formula; space group; system; method; density of states within about 0.4 eV of the Fermi level [states/eV per atom]
BaIrRhO6; P312; neutral F interstitial, 27-atom cell; LAK; 0.480
Ag4As3SbSr2; C222; point defect Sn_{As} (8-fold site), 1 out of 9; BEEF-vdW; 0.270
CaGaSn; P63/mmc; neutral point defect V_{Ga}, calculated in a cell of 36 atoms; PBEsol; 0.236
AgLa2Y; C2/m; -; PBEsol; 1.185